Calculated properties

Q: What does DFT (PBEsol) give for brittle cleavage along a (0001) sheet of Ru solutes occupying Co lattice sites in Co (P6₃/mmc) (4.78 Ru per nm² or 1 per 4 primitive cells of the plane, neutral cell, cut between atomic planes 1.98 Å apart)?
A: The largest atomic magnetic moment (at a rigid opening of 2.2 Å) is 1.77 μB and the largest atomic magnetic moment (rigidly separated, far apart) is 1.77 μB.

Q: What does optB88-vdW//rev-vdW-DF2 give for ring opening of adsorbed cyclo[C(CH₂CH₃)(O)CHCHCHCH] to CH₃CH₂C(O)CHCHCHCH* on Mo(110) (remark: the same calculation in rev-vdW-DF2 missed its lab check)?
A: The activation barrier from the adsorbed reactant is 0.69 eV.

Task: estimate the PBE0-D3(BJ)//ωB97X-D3(BJ) result for gas-phase ligand exchange between RhF₆ and Al(CH₃)₂Cl to form RhClF₅ and Al(CH₃)₂F (remark: not checked against measurements).
Answer: reaction enthalpy at 298 K -57.2 kJ/mol

Task: estimate the r2SCAN molecular dynamics result for a knocked-on silicon atom in SiGe (F-43m) (bonded to 4 Ge, 144-atom cell at 0 K, kicked along [-1 -0.72 0.65], 11° from pointing at a bonded neighbour, on a line that passes 0.5 Å from the Ge atom 2.4 Å ahead) (remark: not checked against measurements; from the kinematics of one head-on collision with a free atom).
Answer: minimum H ion energy to give the threshold recoil (for any lasting damage) 147 eV, minimum He ion energy to give the threshold recoil (for any lasting damage) 45.1 eV, minimum B ion energy to give the threshold recoil (for any lasting damage) 24.5 eV, minimum F ion energy to give the threshold recoil (for any lasting damage) 20.5 eV, minimum Ar ion energy to give the threshold recoil (for any lasting damage) 20.3 eV and minimum As ion energy to give the threshold recoil (for any lasting damage) 24.8 eV

Q: What does ωB97M-V/SMD//B3LYP-D4 with 12 explicit outer waters give for the aqueous-phase ligand exchange [Zn(H₂O)₆]²⁺ + C₆H₅O₇³⁻ → [Zn(C₆H₅O₇)(H₂O)₃]⁻ + 3 H₂O (ligand, in any protonation state: citrate) (remark: this method missed its lab check; the method's mean absolute error on like measurements is 1.8 log units)?
A: The log10 of the binding constant at 25 °C is 10.8 and the standard Gibbs energy of reaction at 25 °C is -61.5 kJ/mol.

Q: What does r2SCAN-D4//PBE0-D3(BJ) give for the gas-phase reaction BCl2(NMe2) → BHCl2 + MeN=CH2 (remark: not checked against measurements)?
A: The reaction enthalpy at 298 K is 233.2 kJ/mol.

Task: estimate the r2SCAN meta-GGA result for the Ta adatom on the Si-terminated C40 TaSi₂(10-10) surface (top atoms shifted to the lowest form found in the cut's own cell) (remark: this method missed its lab check on pure metals' adatoms; its lowest form is Ta on Si's site plus Si adatom; a lower path may exist; uses lower magnetic states in which it wasn't relaxed; this form of the face wouldn't be stable in equilibrium).
Answer: migration barrier (across [010]) 2.19 eV, activation energy of diffusion, formation plus migration (across [010], stoichiometric crystal at 300 °C) 3.91 eV and saddle-point energy relative to the unreconstructed defect (across [010]) 1.64 eV

Q: What does r2SCAN meta-GGA give for tin-doped Hf₀.₅Zr₀.₅O₂, orthorhombic, space group Pbcn (No. 60), 12.5% cation-site doping (stress-free, one quasi-random Hf14Zr14Sn4O64 cell) (remark: not checked against measurements)?
A: The shortest edge of the pseudocubic cell is 4.931 Å, the middle edge of the pseudocubic cell is 5.223 Å and the longest edge of the pseudocubic cell is 5.725 Å.

Task: estimate the ωB97M-V//PBE0-D3(BJ) result for the gas-phase reaction [MnCl2]2 → 2 MnCl2 (remark: not checked against measurements; spin-contaminated; a ground state's spin is unsure).
Answer: dissociation enthalpy at 298 K 149.2 kJ/mol, Gibbs energy of reaction at 298 K and 1 bar 101 kJ/mol, Gibbs energy of reaction at 500 K and 1 bar 66 kJ/mol and Gibbs energy of reaction at 700 K and 1 bar 32 kJ/mol

Task: estimate the ωB97M-V//ωB97X-D3(BJ) result for the gas-phase dissociative ionization e⁻ + AlCl2(NHtBu) → AlCl(NHtBu) + Cl⁺ + 2 e⁻ (remark: not checked against measurements).
Answer: thermochemical threshold energy at 0 K 18.16 eV

Task: estimate the scalar-relativistic MP2 result for an isolated pair of neutral Ga and Cd atoms (lowest electronic state found, classical scattering by the repulsive part of the potential, by centre-of-mass energy) (remark: not checked against measurements).
Answer: momentum-transfer cross section (at 100 eV) 4.45 Å² and momentum-transfer cross section (at 300 eV) 2.87 Å²

Task: estimate the transition-state theory on RPBE with r2SCAN+rVV10's prefactor result for a single Ag atom adsorbed on W(110) (remark: the same calculation in r2SCAN+rVV10 missed its lab check on barriers).
Answer: rate per path of hopping in the easiest direction (25 °C) 1e+09 s⁻¹, rate per path of hopping in the easiest direction (100 °C) 3.5e+09 s⁻¹ and rate per path of hopping in the easiest direction (250 °C) 1.4e+10 s⁻¹

Task: estimate the rev-vdW-DF2 result for the reaction Ru(C2H4)Cp(CO)2* → RuCp(CO)2* + C2H4* on Ru(10-15) (remark: this method missed its lab check; the saddle is mainly another motion than the bond's breaking).
Answer: activation barrier from the adsorbed reactant 0.07 eV

Task: estimate the harmonic free energies on optB88-vdW//rev-vdW-DF2 result for an adlayer of atomic Br on Si-terminated ZrSi2(021) (axes c < a < b) (0.92 nm² cell) (remark: not checked against measurements; rough, and ignores reactions; a lower bound, as no denser layer was counted).
Answer: equilibrium coverage (200 °C, under 10 Pa of Br2) 9.8 per nm², equilibrium coverage (300 °C, under 10 Pa of Br2) 9.8 per nm² and equilibrium coverage (400 °C, under 10 Pa of Br2) 9.8 per nm²

Task: estimate the B2GP-PLYP-D3(BJ)//ωB97X-D3(BJ) result for the gas-phase ion-pair formation e⁻ + InMe(OiPr) → InMe⁻ + OiPr⁺ (rearranged) + e⁻ (remark: not checked against measurements).
Answer: thermochemical threshold energy at 0 K 7.45 eV

Q: What does HSE06 on r2SCAN geometries give for B-doped β-Ga₂O₃ (C2/m, 8.33% of Ga sites substituted, 3.2×10²¹ cm⁻³) (periodic array of neutral dopants, site beside 4 O, at the undoped r2SCAN lattice, no spin-orbit coupling) (remark: not checked against measurements)?
A: The shift on doping of the lowest level into which the valence band edge splits is -0.080 eV, the spectral weight of the lowest level into which the valence band edge splits is 9 %, the shift on doping of the second-lowest level into which the valence band edge splits is -0.024 eV and the spectral weight of the second-lowest level into which the valence band edge splits is 76 %.